- AlCa2Pt3Si4 (C222): HSE03 density of states within about 0.4 eV of the Fermi level 0.303 states/eV per atom
- Ge4NbNi3Ti4 (Pm): r2SCAN lattice constant a 6.434 Å, lattice constant b 3.654 Å, lattice constant c 7.462 Å
- Ta3W3Mo (R3m): r2SCAN+SOC density of states within about 0.4 eV of the Fermi level 0.610 states/eV per atom
- Ge2MoSi2W(010) (Amm2), 4.6 Å film: r2SCAN work function 4.44 eV